Crystal, Space group, Case, Theory, Remark, Result
orthorhombic Tm-123(011) slab, -, "terminated by a half-occupied layer of O, with O and Cu beneath", r2SCAN, 4f moments left out, site-projected magnetic moment of the outermost Cu atoms 0.47 μB
CoRh2Se4(100) slab, "C2/m, No. 12", "terminated by a half-occupied layer of Co, with 2 Se beneath", r2SCAN, -, site-projected magnetic moment of the outermost Co atoms 2.18 μB
Co7Al12(100) slab, "P-1, No. 2", "Co-terminated, with 2 Al beneath", r2SCAN, -, site-projected magnetic moment of the outermost Co atoms 1.65 μB
MgZnCoF6(10-10) slab, "P-31c, No. 163", "terminated by ZnF2 (out of ZnCoF4), with CoF2 (out of ZnCoF4) and Mg2F4 beneath", r²SCAN+U, -, site-projected magnetic moment of the outermost Co atoms 2.64 μB
gadolinium trihydride (GdH3), "P63/mmc, No. 194", "(0001) face, H-terminated, with GdH beneath", r2SCAN, -, site-projected magnetic moment of the outermost Gd atoms 6.82 μB
K2CuCl4·2H2O, P42/mnm, "(110) surface, ending in half a plane of K over Cl", r2SCAN, -, site-projected magnetic moment of the outermost Cu atoms 0.66 μB
Cs2NaCoF6(100) slab, "C2/m, No. 12", "Cs-terminated, with F beneath", r²SCAN+U, -, site-projected magnetic moment of the outermost Co atoms 3.15 μB
CaNiP2O7(100) slab, "P-1, No. 2", "O-terminated, with O beneath", r²SCAN+U, -, site-projected magnetic moment of the outermost Ni atoms 1.71 μB
Ti6In2N(0001) slab, "P-3m1, No. 164", "terminated by 2 Ti, with TiIn beneath", r2SCAN, -, site-projected magnetic moment of the outermost Ti atoms 0.69 μB
VSe4(10-1) slab, "C2/c, No. 15", "Se-terminated, with 2 Se and Se beneath", r²SCAN+rVV10, -, site-projected magnetic moment of the outermost V atoms 1.17 μB
Ca2MnIr3(01-12) slab, "R-3m, No. 166", "terminated by a half-occupied layer of MnIr, with Ca beneath", r2SCAN, -, site-projected magnetic moment of the outermost Mn atoms 3.94 μB
CaLa2MoO6(10-1) slab, "P21/c, No. 14", "O-terminated, with O and O beneath", r²SCAN+U, -, site-projected magnetic moment of the outermost Mo atoms 0.95 μB